Calculated properties

| formula | space group | system | theory | calculated Eg [eV] |
|---|---|---|---|---|
| BaIr2(001) | P4332 | 5.0-Å-thick slab | DFT (LDA) | 0.00 |